Simulation summary

## La2SnF8 (C2/m)
DFT-HSE06 results
computed minimum vertical gap between the valence and conduction bands: 5.81 eV
computed energy gap including spin-orbit interaction: 5.55 eV
computed SOC-corrected minimum direct gap: 5.73 eV

## CoNiZn2 (Cmmm)
DFT-r2SCAN results
unscreened Drude plasma frequency ħω_p: 5.07 eV
lowest unscreened intraband plasma energy over electric-field directions: 4.38 eV
energy of the lowest plasmon mode: 14.49 eV
LSPR quality factor −ε′/ε″ (λ = 633 nm): 0.28
solar absorptance of an opaque sample: 40 %
T_vis of a 10 nm film: 25 %

## Mo3As7 (Im-3m)
DFT-r2SCAN results
density of states at the Fermi level: 0.56 per eV per atom

## YCo2GeP (I4mm)
DFT-r2SCAN results
avg. Bader vol. (Y): 14.4 Å^3
avg. Bader vol. (Co): 12.5 Å^3
avg. Bader vol. (Ge): 17.2 Å^3
avg. Bader vol. (P): 17.1 Å^3

## ZrPd3In2 (P-3m1)
DFT-r2SCAN results
single-crystal elastic constant C11: 205 GPa
single-crystal elastic constant C12: 120 GPa
single-crystal elastic constant C13: 104 GPa
single-crystal elastic constant C33: 221 GPa
single-crystal elastic constant C44: 30.5 GPa
single-crystal elastic constant C14: 20.0 GPa

## RaEuHfZrO6 (F-43m)
DFT-HSE06 results
computed minimum vertical gap between the valence and conduction bands: 2.81 eV
computed energy gap including spin-orbit interaction: 2.47 eV

## AuSnNb2S4 (P-3m1), Sn-119 Moessbauer spectrometry
DFT-r2SCAN results
Sn Mössbauer shift δ (w.r.t. CaSnO3 or SnO2): 3.08 mm/s
Mössbauer quadrupole splitting of tin: -1.18 mm/s
Vzz(Sn): 14.2 ×10²¹ V/m²
electric field gradient asymmetry η at the tin nucleus: 0.00

## barium gadolinium tantalate (C2/m)
DFT-r2SCAN results
avg. Bader vol. (Ba): 23.1 Å^3
avg. Bader vol. (Gd): 13.9 Å^3
avg. Bader vol. (Ta): 8.9 Å^3
avg. Bader vol. (O): 14.1 Å^3

## AgZn3 (Cmcm)
DFT-r2SCAN results
minimum silver–zinc bond distance d_min: 2.70 Å
nearest-neighbour Zn–Zn distance: 2.70 Å

## Y3Ag4ScS8 (R-3m)
r2SCAN+rVV10 results
average Bader charge of Ag: 0.50 e
average Bader charge of Y: 2.02 e
average Bader charge of Sc: 1.89 e
average Bader charge of S: -1.24 e

## KBaBi (P6_3/mmc)
r2SCAN+rVV10 results
hull distance: 0.0 meV/atom
atomization energy per atom: 2.84 eV atom⁻¹
theoretical density: 5.34 g/cm³
formation enthalpy with spin-orbit coupling: -0.927 eV atom⁻¹

## Mg5Hf3 (P4/mmm)
DFT-r2SCAN results
density of states at the Fermi level: 0.65 per eV per atom

## FeZn5 (Cm)
DFT-r2SCAN results
avg. Bader vol. (Fe): 13.0 Å^3
avg. Bader vol. (Zn): 13.6 Å^3

## LaZnSi2 (I4_1/amd)
DFT-r2SCAN results
Zn quadrupolar coupling constant CQ (absolute value): 8.80 MHz
highest NQR transition frequency for Zn: 2.35 MHz

## LiB6O9F (Pna21)
DFT-r2SCAN results
mh* along c: 5.2 m0
hole effective mass along the a axis: 8.0 m0
hole effective mass along the b axis: 14 m0

## Cu2NiSn (P4/mmm)
DFT-r2SCAN results
ε1 at 633 nm: -5.6
imaginary permittivity ε″ at 633 nm: 14

## Ba2Mg5Zn12 (R-3m)
DFT-r2SCAN results
PDOS(EF) of barium 5d orbitals per eV per atom of Ba: 0.86
PDOS(EF) of zinc 3d orbitals per eV per atom of Zn: 0.004

## Hg3In2S6 (R3)
r2SCAN+rVV10 results
computed SOC-corrected minimum direct gap: 0.88 eV

## AgIn5Se8 (C2)
r2SCAN+rVV10 results
avg. Bader vol. (Ag): 23.4 Å^3
avg. Bader vol. (In): 21.1 Å^3
avg. Bader vol. (Se): 33.5 Å^3

## Pd5Zn2In (I4/mmm)
DFT-r2SCAN results
C_abs/V of a small sphere in water (400–700 nm): 21 μm²/μm³
C_abs/V of a small sphere in water (700–1350 nm): 4.8 μm²/μm³

## CrTa2O5N (Pmn2_1)
r2SCAN+U results
average spin moment per Cr atom including induced moments: 3 μB

## La6Pt5Cu (P-1)
DFT-r2SCAN results
D(EF) with spin-orbit interaction: 0.62 per eV per atom
E_coh with spin-orbit coupling: 5.35 eV atom⁻¹

## Sr2VS4 (Pnn2)
r2SCAN+rVV10 results
single-crystal elastic constant C44: 15.8 GPa
single-crystal elastic constant C55: 15.1 GPa
single-crystal elastic constant C66: 23.7 GPa

## CsAuSiSe3 (C2/m)
r2SCAN+rVV10 results
hole effective mass along the b axis: 0.71 m0
effective hole mass along a direction 13° from the a axis: 0.87 m0
effective mass of holes at 13° to the ab-plane normal: 1.7 m0